{"compound": "W3O5", "space_group": "Pnma", "method": "DFT (r2SCAN)", "E_f [eV per atom]": -1.89}
{"compound": "PdSO4", "space_group": "C2/c, monoclinic", "method": "DFT (r2SCAN)", "E_f [eV per atom]": -1.06}
{"compound": "C15 TiFe2", "method": "DFT (r2SCAN)", "E_f [eV per atom]": -0.22, "experiment": "TiFe2 (hexagonal, P63/mmc): formation enthalpy = -87.4 kJ/mol (298 K)"}
{"compound": "Ba2CaRuSb3", "space_group": "P1", "method": "DFT (r2SCAN)", "E_f [eV per atom]": -0.94}
{"compound": "VZnC", "space_group": "C2/m", "method": "DFT (r2SCAN)", "E_f [eV per atom]": -0.32}
{"compound": "V4PdGa3", "space_group": "P-4m2, tetragonal", "method": "DFT (PBEsol)", "E_f [eV per atom]": -0.29}
{"compound": "La2CoTiS5", "space_group": "Pnma, orthorhombic", "method": "r2SCAN+rVV10", "E_f [eV per atom]": -1.92}
{"compound": "NiTiMoO6", "space_group": "Pna21", "method": "r2SCAN+U", "E_f [eV per atom]": -2.23}
{"compound": "Zr3Sb2S8", "space_group": "R-3m, rhombohedral", "method": "HSE06+D3", "E_f [eV per atom]": -1.14}
{"compound": "Mg5SiP2", "space_group": "Cc, monoclinic", "method": "r2SCAN+rVV10", "E_f [eV per atom]": -0.55}
{"compound": "GaSiO2", "space_group": "Amm2, orthorhombic", "method": "DFT (r2SCAN)", "E_f [eV per atom]": -2.19}
{"compound": "NbMoC", "space_group": "Fdd2, orthorhombic", "method": "DFT (r2SCAN)", "E_f [eV per atom]": -0.37}
{"compound": "Hf2PNS", "space_group": "P3m1, trigonal", "method": "r2SCAN+rVV10", "E_f [eV per atom]": -1.71}
{"compound": "Sm2Nb2O7", "space_group": "Fd-3m", "method": "DFT (r2SCAN)", "E_f [eV per atom]": -3.27}
{"compound": "Co4Si3", "space_group": "P21, monoclinic", "method": "DFT (r2SCAN)", "E_f [eV per atom]": -0.38}
{"compound": "Cr2Ti3SiO10", "space_group": "C2, monoclinic", "method": "r2SCAN+U", "E_f [eV per atom]": -2.87}